Computed values

| Crystal | Symmetry | Functional | Result |
|---|---|---|---|
| Mn2 O6 Ti1 | #162 | r2SCAN+U | mean linear thermal expansion at 300 K in the full quasi-harmonic approximation by r2SCAN+U 6.3 10⁻⁶/K; share of the positive part of the expansion at 300 K that modes with a negative Grüneisen parameter cancel, by r2SCAN+U 0.00 %; ratio of the lattice thermal conductivity to the linear expansion at 300 K in r2SCAN+U 2.62 MW/m |
| As1 La1 O6 Ti1 | #182 | r2SCAN+U | mean linear thermal expansion at 300 K in the full quasi-harmonic approximation by r2SCAN+U 4.5 10⁻⁶/K; share of the positive part of the expansion at 300 K that modes with a negative Grüneisen parameter cancel, by r2SCAN+U 6 %; ratio of the lattice thermal conductivity to the linear expansion at 300 K in r2SCAN+U 1.76 MW/m |
| FeSbO₄ (iron antimonate) | #65 | r2SCAN+U | mean linear thermal expansion at 300 K in the full quasi-harmonic approximation by r2SCAN+U 5.0 10⁻⁶/K; share of the positive part of the expansion at 300 K that modes with a negative Grüneisen parameter cancel, by r2SCAN+U 0.00 %; lowest thermal expansion in any direction at 300 K by r2SCAN+U 2.9 10⁻⁶/K; highest thermal expansion in any direction at 300 K by r2SCAN+U 7.6 10⁻⁶/K |
| Mn1 O4 Ti1 | #65 | r2SCAN+U | mean linear thermal expansion at 300 K in the full quasi-harmonic approximation by r2SCAN+U 5.9 10⁻⁶/K; share of the positive part of the expansion at 300 K that modes with a negative Grüneisen parameter cancel, by r2SCAN+U 2 %; ratio of the lattice thermal conductivity to the linear expansion at 300 K in r2SCAN+U 4.19 MW/m |
| O6 Pt2 Ti1 | #136 | r2SCAN+U | mean linear thermal expansion at 300 K in the full quasi-harmonic approximation by r2SCAN+U 3.3 10⁻⁶/K; share of the positive part of the expansion at 300 K that modes with a negative Grüneisen parameter cancel, by r2SCAN+U 10 %; ratio of the lattice thermal conductivity to the linear expansion at 300 K in r2SCAN+U 9.15 MW/m |
| Be1 Fe1 O4 Si1 | #148 | r2SCAN+U | mean linear thermal expansion at 300 K in the full quasi-harmonic approximation by r2SCAN+U 3.0 10⁻⁶/K; share of the positive part of the expansion at 300 K that modes with a negative Grüneisen parameter cancel, by r2SCAN+U 25 %; thermoelastic relaxation strength at 300 K by r2SCAN+U 1.13 parts per thousand |
| LaTiRuO6 | P6322 | r2SCAN+U | mean linear thermal expansion at 300 K in the full quasi-harmonic approximation by r2SCAN+U 4.6 10⁻⁶/K; share of the positive part of the expansion at 300 K that modes with a negative Grüneisen parameter cancel, by r2SCAN+U 8 %; ratio of the lattice thermal conductivity to the linear expansion at 300 K in r2SCAN+U 1.27 MW/m |
| Mg1 O6 Te1 Ti1 | #102 | r2SCAN+U | mean linear thermal expansion at 300 K in the full quasi-harmonic approximation by r2SCAN+U 5.5 10⁻⁶/K; share of the positive part of the expansion at 300 K that modes with a negative Grüneisen parameter cancel, by r2SCAN+U 2 %; ratio of the lattice thermal conductivity to the linear expansion at 300 K in r2SCAN+U 2.65 MW/m |